DFT results

At the r2SCAN+rVV10 level, butanal adsorbed on hydroxylated monoclinic HfO2(-111), with 2.3 terminal OH and 2.3 bridging OH per nm² (molecular adsorption, coverage 0.76 nm⁻²) (remark: not checked against measurements; a bond of the surface opens) shows an E_ads (negative for stable adsorption) of -1.55 eV.